{"formula": "NiAs-type BiPt", "xc": "r2SCAN-L", "magnetic moment [μB/atom]": 0.00}
{"formula": "Bi2MnTeO14Se2", "sg": "P-31c, No. 163", "xc": "HSE06", "calculated band gap [eV]": 2.95}
{"formula": "SnY2BaOS", "sg": "P4/nmm, No. 129", "xc": "r2SCAN+rVV10", "magnetic moment [μB/atom]": 0.00}
{"formula": "InSr2O3Cl", "sg": "P-421m, No. 113", "xc": "r2SCAN+rVV10", "magnetic moment [μB/atom]": 0.00}